compound	symmetry	theory	remark	result
ZnNiSb2	P-3m1	PBEsol	-	cell volume per atom 19 Å³ per atom
Mg4VO5	I4/m	HSE06	not the ground state	largest on-site spin moment 2.376 Bohr magnetons
ordered CuGa0.5Al0.5S2	I-4	PET-OMat-S (machine-learned potential)	-	cell volume per atom 19 Å³ per atom
kesterite CdAg2SnS4	-	PET-OMat-S (machine-learned potential)	without LO-TO splitting	highest-frequency Γ mode without LO–TO splitting 309 cm-1